DFT results

According to r2SCAN+rVV10, tetragonal-phase ZrO2 (P42/nmc) with substitutional nitrogen on 3.12% of the anion sublattice and 1.56% of oxygen sites left empty as compensating vacancies (epitaxially matched to polar-phase (111) at 0% in-plane biaxial strain, oriented to minimize its own energy, Zr32O61N2 cell) has a density of 6.052 g cm⁻³ and an effective polar phonon frequency ω_eff of 224 1/cm.
At the r2SCAN+rVV10 level, tetragonal (P42/nmc) ZrO2 with Al on 6.25% of the cation sites and compensating vacancies on 1.56% of the O sites (clamped to the polar phase's (111) plane at +3% biaxial strain, in its own lowest orientation, one quasi-random Zr30Al2O63 cell) (remark: the tetragonal cell is distorted, and is tetragonal only on average) shows a density of 5.751 g cm⁻³ and an effective polar phonon frequency ω_eff of 224 1/cm.
According to r2SCAN+rVV10, polar Pca2₁ HfO2 containing Nd on 6.25% of cation sites together with compensating O-site vacancies on 1.56% of O sites ((001) layer biaxially strained by -2%, one Hf30Nd2O63 quasirandom cell, no configurational averaging) has a density of 10.528 g cm⁻³ and an effective polar phonon frequency ω_eff of 314 1/cm.
At the DFT-PBEsol level, randomly distributed O interstitials in aluminium [Fm-3m, no. 225] (N_defects/N_sites = 5.8/100) shows a density of 2.78 g cm⁻³ and a volume change relative to the perfect crystal with the same number of lattice sites (uncertainty at least 0.5 percentage points) of 2.8 %.
According to DFT-PBEsol, a random distribution of silicon vacancies in tantalum disilicide [P6_222, no. 180] (12.2 defects per 100 lattice sites, i.e. 18% of the Si sublattice) has a density of 9.05 g cm⁻³ and a volume change relative to the perfect crystal with the same number of lattice sites (uncertainty at least 0.5 percentage points) of -3.1 %.
According to r2SCAN+rVV10, monoclinic P21/c Hf0.5Zr0.5O2 with 3.12% cation-site Co doping and 1.56% of O sites vacant for charge compensation (fully relaxed, single Zr16Hf15CoO63 SQS) has a density of 7.800 g cm⁻³ and an effective polar phonon frequency ω_eff of 348 1/cm.
At the r2SCAN+rVV10 level, polar Pca2₁ Hf0.5Zr0.5O2 containing Gd on 6.25% of cation sites together with compensating O-site vacancies on 1.56% of O sites ((111) layer biaxially strained by 0%, one Hf15Zr15Gd2O63 quasirandom cell, no configurational averaging) shows a density of 8.202 g cm⁻³ and an effective polar phonon frequency ω_eff of 301 1/cm.
According to r2SCAN+rVV10, Pca2_1 ZrO2:(La,Ce) with 12.5% La and 6.25% Ce on the cation sublattice and 3.12% charge-compensating V_O on the O sublattice (fully relaxed, single Zr26La4Ce2O62 SQS) (remark: the polar phase is strongly distorted) has a density of 6.119 g cm⁻³ and an effective polar phonon frequency ω_eff of 266 1/cm.
At the r2SCAN+rVV10 level, polar orthorhombic (Pca21) HfO2 with Y on 3.12% of the cation sites and Nb on 3.12% of the cation sites (stress-free, one quasi-random Hf30YNbO64 cell) shows a density of 10.248 g cm⁻³ and an effective polar phonon frequency ω_eff of 308 1/cm.
At the DFT-PBEsol level, randomly placed H atoms on N sites in W2N [I41/amd] (3.1 per 100 lattice sites, or 9% of the N sites) shows a density of 17.9 g cm⁻³ and a volume change relative to the perfect crystal with the same number of lattice sites (uncertainty at least 0.5 percentage points) of -0.6 %.
At the r2SCAN+rVV10 level, monoclinic (P21/c) ZrO2 with Gd on 6.25% and Ge on 3.12% of cation sites and compensating vacancies on 1.56% of O sites (fully relaxed, single Zr29Gd2GeO63 SQS) shows a density of 5.908 g cm⁻³ and an effective polar phonon frequency ω_eff of 341 1/cm.
According to rev-vdW-DF2, solid Ti(C6H6NO)2(NMe2)2 (C6H6NO has SMILES Cc1cccc([O-])n1) (molecular crystal, space group P-1, 2 formula units per primitive cell) has a density of 1.348 g cm⁻³.
At the r2SCAN+rVV10 level, monoclinic P21/c ZrO2 with 12.5% cation-site Y doping and 3.12% of O sites vacant for charge compensation (epitaxial constraint: polar phase (001), biaxial strain +2%, orientation of lowest energy for this phase, 1 SQS, Zr28Y4O62) shows a density of 5.645 g cm⁻³ and an effective polar phonon frequency ω_eff of 336 1/cm.
At the DFT-PBEsol level, randomly distributed C interstitials in nickel monosilicide [Pnma, no. 62] (12.0 per 100 lattice sites, initial site selected by a machine-learning potential) (remark: the interstitials may not be on their most stable site; the lattice partly rebuilt itself on relaxing; a cell changed shape, which a film might not allow) shows a density of 5.78 g cm⁻³ and a volume change relative to the perfect crystal with the same number of lattice sites (uncertainty at least 0.5 percentage points) of 8.9 %.
According to DFT-PBEsol, a random distribution of carbon vacancies in tungsten monocarbide [P-6m2, no. 187] (5.9 defects per 100 lattice sites, i.e. 12% of the C sublattice) has a density of 15.8 g cm⁻³ and a volume change relative to the perfect crystal with the same number of lattice sites (uncertainty at least 0.5 percentage points) of -0.9 %.
According to r2SCAN+rVV10, w-AlN:Gd with Gd at 8.33% of cation sites ((0001) layer biaxially strained by +1%, one Al44Gd4N48 quasirandom cell, no configurational averaging) has a density of 3.882 g cm⁻³, an effective frequency of polar phonons polarised perpendicular to c of 617 1/cm and an effective polar phonon frequency along the c axis of 554 1/cm.
At the r2SCAN+rVV10 level, monoclinic (P21/c) ZrO2 with Ta on 3.12% of the cation sites and N on 1.56% of the anion sites (stress-free, one quasi-random Zr31TaO63N cell) shows a density of 5.981 g cm⁻³ and an effective polar phonon frequency ω_eff of 349 1/cm.
At the r2SCAN+rVV10 level, Al0.67Sc0.33N (wurtzite), Ge content 6.25% of cation sites, compensating cation vacancies 2.08% of cation sites (fully relaxed, single Al28Sc16Ge3N48 SQS) shows a density of 3.537 g cm⁻³, an effective frequency of polar phonons polarised perpendicular to c of 599 1/cm and an effective polar phonon frequency along the c axis of 475 1/cm.
At the r2SCAN+rVV10 level, polar Pca2₁ Hf0.5Zr0.5O2 containing Ga on 6.25% of cation sites together with compensating O-site vacancies on 1.56% of O sites (fully relaxed, single Hf15Zr15Ga2O63 SQS) shows a density of 8.082 g cm⁻³ and an effective polar phonon frequency ω_eff of 291 1/cm.
According to rev-vdW-DF2, solid Zn2(C7H16NO)2(Et)2 (C7H16NO has SMILES CN(C)CCC(C)(C)[O-]) (molecular crystal, space group P21/c, 2 formula units per primitive cell) has a density of 1.349 g cm⁻³, a lattice parameter (unique axis) of 7.803 Å and a lowest zone-centre optical phonon wavenumber of 34 1/cm.
At the r2SCAN+rVV10 level, ZrO2 in the monoclinic P21/c structure with 3.12% O-site vacancies, uncompensated (epitaxially matched to polar-phase (001) at -2% in-plane biaxial strain, oriented to minimize its own energy, Zr32O62 cell) shows a density of 5.980 g cm⁻³ and an effective polar phonon frequency ω_eff of 372 1/cm.
At the rev-vdW-DF2 level, solid Ba(C5Me5)2(C4H13N3) (C4H13N3 has SMILES NCCNCCN) (molecular crystal, space group C2/c, 4 formula units per primitive cell, an ordered model of a disordered crystal) shows a density of 1.373 g cm⁻³ and a lattice parameter (unique axis) of 19.990 Å.
At the r2SCAN+rVV10 level, monoclinic P21/c Hf0.5Zr0.5O2 with 3.12% cation-site Ca doping and 1.56% of O sites vacant for charge compensation (epitaxial constraint: polar phase (001), biaxial strain -3%, orientation of lowest energy for this phase, 1 SQS, Zr16Hf15CaO63) shows a density of 8.052 g cm⁻³ and an effective polar phonon frequency ω_eff of 370 1/cm.
At the r2SCAN+rVV10 level, polar Pca2₁ HfO2 containing Ca on 6.25% of cation sites together with compensating O-site vacancies on 3.12% of O sites ((001) layer biaxially strained by -2%, one Hf30Ca2O62 quasirandom cell, no configurational averaging) shows a density of 10.238 g cm⁻³ and an effective polar phonon frequency ω_eff of 321 1/cm.